Relaxed structures from a DFT study of the aqueous cleavage of the Ge-Ge bond of GeH2(GeH3)-GeH3 (a cluster model of germanium) by HF2⁻; 4 further explicit waters

They can include metastable forms and fragments. Learned potentials proposed many of the starting structures.

The reactants' complex (2 F, 3 Ge, 17 H and 4 O atoms, charge -1, singlet), relaxed in B3LYP-D4 in a continuum of water:
26
pbc="F F F"
Ge 1.865 -0.956 1.573
Ge -0.114 -1.723 0.379
Ge 0.525 -2.759 -1.731
F -1.925 2.255 0.953
F -3.004 1.515 -0.947
O -1.19 0.613 -2.859
O 1.304 1.133 -1.707
O 0.69 2.501 0.59
O -1.645 0.648 3.09
H 1.507 0.08 2.663
H 2.58 -2.141 2.257
H 2.862 -0.293 0.601
H -0.873 -2.749 1.251
H -1.067 -0.542 0.116
H 1.285 -4.077 -1.47
H -0.702 -3.079 -2.609
H 1.459 -1.825 -2.528
H -2.512 1.85 -0.071
H -0.311 0.783 -2.451
H -1.834 0.911 -2.186
H 1.113 1.594 -0.852
H 1.692 0.282 -1.449
H 1.097 2.096 1.371
H -0.284 2.414 0.738
H -0.766 0.253 2.985
H -1.753 1.218 2.293

The products' complex (2 F, 3 Ge, 17 H and 4 O atoms, charge -1, singlet), relaxed in B3LYP-D4 in a continuum of water:
26
pbc="F F F"
Ge 0.25 1.392 -0.427
Ge -0.243 -0.761 0.594
Ge 3.845 -0.461 1.42
F -0.219 -0.045 2.42
F -0.368 -1.584 -1.336
O 1.964 -1.312 -2.582
O -2.604 1.311 2.45
O -3.383 1.318 -0.272
O -2.717 -0.644 -2.115
H -0.525 1.57 -1.747
H 1.755 1.5 -0.742
H -0.124 2.546 0.525
H 0.893 -1.751 0.885
H -1.677 -1.271 0.784
H 3.719 -0.663 -0.1
H 5.282 -0.018 1.753
H 2.855 0.62 1.88
H 3.541 -1.786 2.14
H -1.844 -1.042 -1.871
H 2.549 -0.961 -1.894
H -2.838 1.267 1.497
H -1.739 0.852 2.51
H 1.092 -1.415 -2.129
H -3.131 0.6 -0.903
H -2.988 2.119 -0.649
H -3.345 -1.381 -2.09

An intermediate (2 F, 3 Ge, 17 H and 4 O atoms, charge -1, singlet), relaxed in B3LYP-D4 in a continuum of water:
26
pbc="F F F"
Ge 1.918 -1.887 2.734
Ge 0.4 -0.493 1.44
Ge 2.879 1.314 -0.357
F -0.414 -0.16 -3.263
F -1.275 -1.11 2.051
O 0.031 1.852 -2.085
O -3.08 -0.227 0.183
O -1.817 2.161 -0.17
O -2.318 -1.66 -2.049
H 1.116 -2.845 3.638
H 2.813 -0.989 3.606
H 2.799 -2.705 1.773
H 0.192 -0.795 -0.049
H 0.227 0.983 1.824
H 3.672 2.147 0.755
H 4.132 0.395 -0.742
H 2.336 0.231 0.734
H 0.911 1.772 -1.616
H -0.652 1.966 -1.361
H -2.53 -0.607 0.9
H -2.839 -0.751 -0.619
H -0.207 0.738 -2.726
H -1.324 2.29 0.656
H -2.294 1.298 -0.041
H -1.643 -1.125 -2.525
H -3.033 -1.792 -2.69
